DFT results

At the r²SCAN+U level, CsPu3F9 (P-6m2) shows a mean Cs Bader volume of 43.2 Å3, a mean Pu Bader volume of 22.2 Å3 and a mean F Bader volume of 18.3 Å3.

At the DFT-r2SCAN level, Pt2Pd5Mg (Pbam) shows a mean Mg Bader volume of 5.1 Å3, a mean Pd Bader volume of 15.6 Å3 and a mean Pt Bader volume of 18.6 Å3.

At the r²SCAN+rVV10 level, SnY5Se4 (I4/m) shows a mean Y Bader volume of 16.3 Å3, a mean Sn Bader volume of 39.2 Å3 and a mean Se Bader volume of 32.2 Å3.

At the DFT-r2SCAN level, SnPdSc4O (Cmcm) shows a mean Sc Bader volume of 12.1 Å3, a mean Pd Bader volume of 35.0 Å3, a mean Sn Bader volume of 38.3 Å3 and a mean O Bader volume of 12.2 Å3.

According to DFT-r2SCAN, Zn12Cu5Sc2 (R-3m) has a mean Sc Bader volume of 12.5 Å3, a mean Cu Bader volume of 13.4 Å3 and a mean Zn Bader volume of 14.8 Å3.

According to r²SCAN+rVV10, Au2KCsTe2 (P-3m1) has a mean Cs Bader volume of 37.9 Å3, a mean K Bader volume of 20.8 Å3, a mean Au Bader volume of 31.6 Å3 and a mean Te Bader volume of 37.9 Å3.

At the r²SCAN+rVV10 level, C15H15N5O2 (P-1) shows a mean C Bader volume of 9.9 Å3, a mean H Bader volume of 4.8 Å3, a mean O Bader volume of 19.4 Å3 and a mean N Bader volume of 14.8 Å3.

At the DFT-r2SCAN level, ZnCa3ON2 (P4/mmm) shows a mean Ca Bader volume of 12.4 Å3, a mean Zn Bader volume of 18.4 Å3, a mean O Bader volume of 16.6 Å3 and a mean N Bader volume of 17.3 Å3.

According to DFT-r2SCAN, La2Ge2Si (C2/m) has a mean La Bader volume of 23.9 Å3, a mean Ge Bader volume of 26.9 Å3 and a mean Si Bader volume of 22.1 Å3.

According to DFT-r2SCAN, K2VTe3O12 (R-3m) has a mean K Bader volume of 22.4 Å3, a mean V Bader volume of 6.7 Å3, a mean Te Bader volume of 8.5 Å3 and a mean O Bader volume of 14.6 Å3.

According to DFT-r2SCAN, MgPr2Ge2 (P4/mbm) has a mean Pr Bader volume of 23.5 Å3, a mean Mg Bader volume of 14.8 Å3 and a mean Ge Bader volume of 31.7 Å3.

At the DFT-r2SCAN level, Hf4TiN5 (I4/m) shows a mean Hf Bader volume of 10.8 Å3, a mean Ti Bader volume of 9.0 Å3 and a mean N Bader volume of 12.1 Å3.